First-principles data

Compound & Symmetry & System & Theory & Remark & Result \\
\hline
amorphous In-Ga-Zn oxide (In:Ga:Zn = 10:1:1) & - & In atom (with a share of the trapped electrons; neighbours O at 2.09, 2.16, 2.33 and 2.50 Å; nearest metal In at 2.88 Å; 5.89 Å from the defect) at interstitial H (charge -1; as a hydroxyl; nearest metals In at 2.4 Å, In at 2.7 Å, In at 2.8 Å, Ga at 2.9 Å and In at 3.4 Å) & HSE06 ΔSCF on r²SCAN geometries & not checked against measurements; a learned potential made the glass; the structure isn't a minimum in HSE06; it may ionize in a larger cell; metals trap two of the electrons, and in HSE06 such forms are almost never as stable as charge +1; includes a lasting rearrangement of the glass; without the cell's charged background, about 0.2 eV higher per unit of positive charge & core-level In 3d binding-energy shift (relative to its element's mean in the defect-free film) -0.54 eV \\
non-crystalline In-Ga oxide of metal composition In:Ga = 3:1 & - & In atom (with a share of the trapped electrons; neighbours O at 2.07, 2.22, 2.23 and 2.34 Å; H at 1.70 Å; nearest metal Ga at 2.88 Å; 1.7 Å from the defect) at an O vacancy with one H 2.3 Å away (charge -1; as H on metal; the missing O was bonded to 4 In; the metals nearest to the vacant site are Ga at 1.6 Å, In at 2.2 Å, In at 2.3 Å, In at 2.6 Å and In at 3.7 Å) & LAK ΔSCF on r²SCAN geometries & not checked against measurements; a learned potential made the glass; it may ionize in a larger cell; metals trap two of the electrons, and in HSE06 such forms are almost never as stable as charge +1; without the cell's charged background, about 0.2 eV higher per unit of positive charge & core-level In 3d binding-energy shift (relative to its element's mean in the defect-free film) 0.23 eV \\
non-crystalline In-Zn oxide of metal composition In:Zn = 2:1 & - & In atom (neighbours O at 2.06, 2.09, 2.11, 2.20, 2.35 and 2.35 Å; nearest metal In at 2.99 Å; 2.77 Å from the defect) at interstitial H (charge +1; as a hydroxyl; nearest metals Zn at 2.4 Å, In at 2.8 Å, In at 2.8 Å, In at 2.9 Å and In at 3.2 Å) & r²SCAN ΔSCF & not checked against measurements; a learned potential made the glass; without the cell's charged background, about 0.2 eV higher per unit of positive charge & core-level In 3d binding-energy shift (relative to its element's mean in the defect-free film) 0.13 eV \\
amorphous In-Ga-Zn oxide (In:Ga:Zn = 5:1:6) & - & In atom (with a share of the trapped electrons; neighbours O at 2.11, 2.14, 2.20 and 2.38 Å; nearest metal Ga at 2.75 Å; 5.27 Å from the defect) at interstitial H (charge -1; as a hydroxyl; nearest metals Zn at 2.4 Å, Zn at 2.4 Å, Zn at 2.4 Å, Ga at 2.6 Å and In at 2.7 Å) & HSE06 ΔSCF on r²SCAN geometries & not checked against measurements; a learned potential made the glass; it may ionize in a larger cell; metals trap two of the electrons, and in HSE06 such forms are almost never as stable as charge +1; includes a lasting rearrangement of the glass; without the cell's charged background, about 0.2 eV higher per unit of positive charge & core-level In 3d binding-energy shift (relative to its element's mean in the defect-free film) -0.63 eV \\
non-crystalline In-Zn oxide of metal composition In:Zn = 5:1 & - & In atom (neighbours O at 2.17, 2.17, 2.17, 2.18, 2.20 and 2.23 Å; nearest metal In at 3.06 Å; 3.67 Å from the defect) at an O vacancy (charge +2; the missing O was bonded to 3 In; nearest metals In at 2.3 Å, In at 2.5 Å, In at 3.0 Å, In at 3.6 Å and In at 3.7 Å) & r²SCAN ΔSCF & not checked against measurements; a learned potential made the glass; includes a lasting rearrangement of the glass; without the cell's charged background, about 0.2 eV higher per unit of positive charge & core-level In 3d binding-energy shift (relative to its element's mean in the defect-free film) -0.13 eV \\
a-InGaZnO (In:Ga:Zn = 2:1:3) & - & In atom (neighbours O at 2.08, 2.08, 2.15, 2.23 and 2.25 Å; nearest metal Ga at 2.91 Å; 2.35 Å from the defect) at an O vacancy (charge +2; the missing O was bonded to 2 In and 1 Zn; nearest metals In at 2.3 Å, In at 2.5 Å, Zn at 2.8 Å, Ga at 2.9 Å and Ga at 3.0 Å) & HSE06 ΔSCF on r²SCAN geometries & not checked against measurements; a learned potential made the glass; without the cell's charged background, about 0.2 eV higher per unit of positive charge & core-level In 3d binding-energy shift (relative to its element's mean in the defect-free film) 0.29 eV \\
amorphous In-Ga-Zn oxide (In:Ga:Zn = 3:2:1) & - & In atom (with a share of the trapped electrons; neighbours O at 2.13, 2.19 and 2.25 Å; nearest metal In at 2.90 Å; 4.35 Å from the defect) at interstitial H (charge -1; as a hydroxyl; nearest metals In at 2.6 Å, Zn at 2.6 Å, In at 2.7 Å, Ga at 2.8 Å and Ga at 3.0 Å) & HSE06 ΔSCF on r²SCAN geometries & not checked against measurements; a learned potential made the glass; it may ionize in a larger cell; metals trap two of the electrons, and in HSE06 such forms are almost never as stable as charge +1; without the cell's charged background, about 0.2 eV higher per unit of positive charge & core-level In 3d binding-energy shift (relative to its element's mean in the defect-free film) -0.49 eV \\
a-InGaZnO (In:Ga:Zn = 2:1:2) & - & In atom (neighbours O at 2.16, 2.25, 2.31, 2.33 and 2.34 Å; H at 1.87 Å; nearest metal Zn at 2.88 Å; 1.87 Å from the defect) at an O vacancy holding one H (charge -1; as H on metal; the missing O was bonded to 1 In, 1 Ga and 1 Zn; nearest metals Ga at 1.8 Å, Zn at 1.9 Å, Zn at 2.5 Å, In at 2.7 Å and Ga at 3.6 Å) & r²SCAN ΔSCF & not checked against measurements; a learned potential made the glass; it may ionize in a larger cell; metals trap two of the electrons, and in HSE06 such forms are almost never as stable as charge +1; without the cell's charged background, about 0.2 eV higher per unit of positive charge & core-level In 3d binding-energy shift (relative to its element's mean in the defect-free film) -0.05 eV \\
non-crystalline In-Ga oxide of metal composition In:Ga = 1:1 & - & In atom (with a share of the trapped electrons; neighbours O at 2.12, 2.16, 2.19, 2.34 and 2.38 Å; nearest metal In at 2.77 Å; 2.69 Å from the defect) at interstitial H (charge -1; as a hydroxyl; nearest metals Ga at 2.5 Å, In at 2.5 Å, In at 2.7 Å, In at 2.7 Å and In at 2.8 Å) & LAK ΔSCF on r²SCAN geometries & not checked against measurements; a learned potential made the glass; it may ionize in a larger cell; metals trap two of the electrons, and in HSE06 such forms are almost never as stable as charge +1; includes a lasting rearrangement of the glass; without the cell's charged background, about 0.2 eV higher per unit of positive charge & core-level In 3d binding-energy shift (relative to its element's mean in the defect-free film) -0.29 eV \\
amorphous In-Ga-Zn oxide (In:Ga:Zn = 1:2:1) & - & In atom (neighbours O at 2.11, 2.11, 2.12, 2.14, 2.20 and 2.38 Å; nearest metal Zn at 3.03 Å), defect-free, quenched sample 7 & HSE06 ΔSCF on r²SCAN geometries & not checked against measurements; a learned potential made the glass & core-level In 3d binding-energy shift (relative to its element's mean in the defect-free film) -0.40 eV \\
In$_{2}$O$_{3}$ (amorphous) & - & In atom (neighbours O at 2.15, 2.20, 2.26, 2.32 and 2.38 Å; H at 1.80 Å; nearest metal In at 3.33 Å; 1.8 Å from the defect) at an O vacancy holding one H (charge +1; as H on metal; the missing O was bonded to 4 In; nearest metals In at 2.0 Å, In at 2.4 Å, In at 2.5 Å, In at 2.6 Å and In at 3.4 Å) & LAK ΔSCF on r²SCAN geometries & not checked against measurements; a learned potential made the glass; without the cell's charged background, about 0.2 eV higher per unit of positive charge & core-level In 3d binding-energy shift (relative to its element's mean in the defect-free film) 0.11 eV \\
a-InGaZnO (In:Ga:Zn = 1:4:1) & - & In atom (neighbours O at 2.08, 2.11, 2.17, 2.28, 2.31 and 2.44 Å; nearest metal Zn at 3.14 Å), undefected host, quenched structure no. 7 & r²SCAN ΔSCF & not checked against measurements; a learned potential made the glass & core-level In 3d binding-energy shift (relative to its element's mean in the defect-free film) 0.10 eV \\
a-InGaZnO (In:Ga:Zn = 2:1:1) & - & In atom (with a share of the trapped electrons; neighbours O at 2.19, 2.20 and 2.26 Å; nearest metal Zn at 2.61 Å; 2.71 Å from the defect) at interstitial H (charge -1; as a hydroxyl; nearest metals Ga at 2.4 Å, In at 2.5 Å, Ga at 2.7 Å, Zn at 2.7 Å and In at 2.7 Å) & r²SCAN ΔSCF & not checked against measurements; a learned potential made the glass; metals trap two of the electrons, and in HSE06 such forms are almost never as stable as charge +1; includes a lasting rearrangement of the glass; without the cell's charged background, about 0.2 eV higher per unit of positive charge & core-level In 3d binding-energy shift (relative to its element's mean in the defect-free film) -0.21 eV \\
a-InGaZnO (In:Ga:Zn = 2:3:1) & - & In atom (with a share of the trapped electrons; neighbours O at 2.13, 2.23, 2.24, 2.31 and 2.60 Å; nearest metal Ga at 2.76 Å; 2.87 Å from the defect) at an O vacancy holding one H (charge -1; as H on metal; the missing O was bonded to 2 In, 1 Ga and 1 Zn; nearest metals In at 2.1 Å, Zn at 2.1 Å, Ga at 2.3 Å, In at 2.9 Å and Ga at 3.4 Å) & HSE06 ΔSCF on r²SCAN geometries & not checked against measurements; a learned potential made the glass; it may ionize in a larger cell; metals trap two of the electrons, and in HSE06 such forms are almost never as stable as charge +1; without the cell's charged background, about 0.2 eV higher per unit of positive charge & core-level In 3d binding-energy shift (relative to its element's mean in the defect-free film) -0.52 eV \\
amorphous In-Ga oxide (In:Ga = 1:5) & - & In atom (with a share of the trapped electrons; neighbours O at 2.10, 2.14 and 2.34 Å; H at 2.43 Å; nearest metal Ga at 2.48 Å; 1.84 Å from the defect) at an O vacancy holding one H (charge -1; as H on metal; the missing O was bonded to 1 In and 2 Ga; nearest metals In at 1.8 Å, Ga at 2.0 Å, Ga at 2.2 Å, Ga at 3.3 Å and Ga at 3.5 Å) & LAK ΔSCF on r²SCAN geometries & not checked against measurements; a learned potential made the glass; metals trap two of the electrons, and in HSE06 such forms are almost never as stable as charge +1; without the cell's charged background, about 0.2 eV higher per unit of positive charge & core-level In 3d binding-energy shift (relative to its element's mean in the defect-free film) 0.02 eV \\
amorphous In-Zn oxide (In:Zn = 1:1) & - & In atom (with a share of the trapped electrons; neighbours O at 2.09, 2.10 and 2.18 Å; nearest metal In at 2.96 Å; 3.32 Å from the defect) at interstitial H (charge -1; as a hydroxyl; nearest metals Zn at 2.6 Å, Zn at 2.6 Å, In at 2.7 Å, In at 2.7 Å and Zn at 3.0 Å) & HSE06 ΔSCF on r²SCAN geometries & not checked against measurements; a learned potential made the glass; it may ionize in a larger cell; metals trap two of the electrons, and in HSE06 such forms are almost never as stable as charge +1; includes a lasting rearrangement of the glass; without the cell's charged background, about 0.2 eV higher per unit of positive charge & core-level In 3d binding-energy shift (relative to its element's mean in the defect-free film) -0.64 eV \\
a-InGaZnO (In:Ga:Zn = 5:1:3) & - & In atom (with a share of the trapped electrons; neighbours O at 2.14, 2.21, 2.25, 2.35 and 2.48 Å; nearest metal In at 2.84 Å; 2.5 Å from the defect) at interstitial H (charge -1; as a hydroxyl; nearest metals In at 2.5 Å, In at 2.5 Å, Zn at 2.5 Å, In at 2.6 Å and In at 2.7 Å) & HSE06 ΔSCF on r²SCAN geometries & not checked against measurements; a learned potential made the glass; it may ionize in a larger cell; metals trap two of the electrons, and in HSE06 such forms are almost never as stable as charge +1; includes a lasting rearrangement of the glass; without the cell's charged background, about 0.2 eV higher per unit of positive charge & core-level In 3d binding-energy shift (relative to its element's mean in the defect-free film) -0.80 eV \\
non-crystalline In-Ga oxide of metal composition In:Ga = 2:1 & - & In atom (neighbours O at 2.04, 2.05, 2.10, 2.16 and 2.35 Å; nearest metal In at 3.07 Å; 2.32 Å from the defect) at interstitial H (charge +1; as a hydroxyl; nearest metals In at 2.3 Å, Ga at 2.4 Å, Ga at 2.7 Å, In at 3.0 Å and In at 3.2 Å) & LAK ΔSCF on r²SCAN geometries & not checked against measurements; a learned potential made the glass; without the cell's charged background, about 0.2 eV higher per unit of positive charge & core-level In 3d binding-energy shift (relative to its element's mean in the defect-free film) -0.03 eV \\
a-InGaZnO (In:Ga:Zn = 4:2:3) & - & In atom (neighbours O at 2.09, 2.19, 2.20 and 2.30 Å; H at 1.76 Å; nearest metal Ga at 3.18 Å; 1.76 Å from the defect) at an O vacancy holding one H (charge -1; as H on metal; the missing O was bonded to 1 In, 1 Ga and 2 Zn; nearest metals Ga at 1.7 Å, Zn at 1.9 Å, Zn at 1.9 Å, In at 2.6 Å and Ga at 3.2 Å) & r²SCAN ΔSCF & not checked against measurements; a learned potential made the glass; metals trap two of the electrons, and in HSE06 such forms are almost never as stable as charge +1; without the cell's charged background, about 0.2 eV higher per unit of positive charge & core-level In 3d binding-energy shift (relative to its element's mean in the defect-free film) 0.10 eV \\
a-InGaZnO$_{4}$ (low density, 5.53 g/cc) & - & metal atom (of those within 4 Å) whose 1s level changes most at interstitial H (charge +1) & LAK ΔSCF on r²SCAN geometries & not checked against measurements; a learned potential made the glass; without the cell's charged background, about 0.2 eV higher per unit of positive charge; some sites include a lasting rearrangement of the glass & core-level In 3d binding-energy shift (relative to its element's mean in the defect-free film, lowest of 12 sites where that is In) -0.30 eV; core-level In 3d binding-energy shift (relative to its element's mean in the defect-free film, highest of 12 sites where that is In) 0.72 eV; core-level In 3d binding-energy shift (relative to its element's mean in the defect-free film, mean over the 8 sites where it's bonded to 5 O) 0.39 eV \\
a-Al$_{2}$O$_{3}$-coated a-InGaZnO$_{4}$ & - & In atom (bonded to 5 O at 2.07 to 2.19 Å; 2.7 Å from the defect's centre; 6.1 Å into the amorphous InGaZnO4 from the interface) at an O vacancy with added 2 H (charge +4; 6.3 Å into the amorphous InGaZnO4 from the interface) in a stack & r²SCAN ΔSCF on HSE06 geometries & atoms' shifts narrowly missed their lab check; one small model of the interface; includes a wider rearrangement of the stack; an unsure alignment; the passivant doesn't stay bonded at the defect & core-level In 3d binding-energy shift (relative to the same atom without the defect) 0.66 eV \\
a-InGaZnO (In:Ga:Zn = 1:3:6) & - & In atom (neighbours O at 2.05, 2.08, 2.16, 2.22 and 2.22 Å; nearest metal Zn at 2.97 Å; 2.37 Å from the defect) at an O vacancy (charge +2; the missing O was bonded to 1 In and 3 Zn; nearest metals Zn at 2.2 Å, Zn at 2.2 Å, Zn at 2.3 Å, In at 2.4 Å and Zn at 3.0 Å) & r²SCAN ΔSCF & not checked against measurements; a learned potential made the glass; includes a lasting rearrangement of the glass; without the cell's charged background, about 0.2 eV higher per unit of positive charge & core-level In 3d binding-energy shift (relative to its element's mean in the defect-free film) 0.16 eV \\
amorphous In-Zn oxide (In:Zn = 1:3) & - & In atom (neighbours O at 2.08, 2.13, 2.18 and 2.29 Å; H at 1.81 Å; nearest metal In at 3.09 Å; 1.81 Å from the defect) at an O vacancy holding one H (charge +1; as H on metal; the missing O was bonded to 3 In and 1 Zn; nearest metals In at 2.0 Å, In at 2.3 Å, Zn at 2.6 Å, In at 2.7 Å and In at 3.6 Å) & HSE06 ΔSCF on r²SCAN geometries & not checked against measurements; a learned potential made the glass; without the cell's charged background, about 0.2 eV higher per unit of positive charge & core-level In 3d binding-energy shift (relative to its element's mean in the defect-free film) 0.18 eV \\
a-InGaZnO (In:Ga:Zn = 3:1:2) & - & nearest metal to an H on metal at an O vacancy holding one H (charge -1; with two electrons trapped on metals) & HSE06 ΔSCF on r²SCAN geometries & not checked against measurements; a learned potential made the glass; without the cell's charged background, about 0.2 eV higher per unit of positive charge; most sites may ionize in a larger cell; some sites aren't minima in HSE06; some sites include a lasting rearrangement of the glass; most sites are probably less stable than at charge +1 & core-level In 3d binding-energy shift (relative to its element's mean in the defect-free film, mean over 7 sites where that is In) -0.06 eV; core-level In 3d binding-energy shift (relative to its element's mean in the defect-free film, lowest of 7 sites where that is In) -0.22 eV; core-level In 3d binding-energy shift (relative to its element's mean in the defect-free film, highest of 7 sites where that is In) 0.20 eV; core-level In 3d binding-energy shift (relative to its element's mean in the defect-free film, mean over the 4 sites where it's bonded to 4 O and 1 H) -0.05 eV; core-level In 3d binding-energy shift (relative to its element's mean in the defect-free film, mean over the 3 sites where it's bonded to 5 O and 1 H) -0.07 eV \\
zinc-blende indium(III) phosphide & F$\bar{4}$3m & Mg incorporated on the In sublattice neighboring Se incorporated on the P sublattice, charge 0, atom: In with 3 P at 2.54 Å and 1 Se at 2.70 Å, 2.7 Å from the defect & HSE06 ΔSCF on r²SCAN geometries & such values missed their lab check, which had only other elements; one k-point can split like atoms by about 0.3 eV & core-level In 3d binding-energy shift (relative to the perfect crystal) 0.32 eV \\